Simulation summary

Calculations on Ca$_{4}$I$_{2}$STe (P2/m, No. 10) with DFT (PBEsol) yield a mean atomic volume of 28.7 Å³/atom.
Calculations on GeSrTe$_{2}$ (R$\bar{3}$m, No. 166) with PET-MAD-S 1.6 (machine-learned potential) yield a mean atomic volume of 32.3 Å³/atom.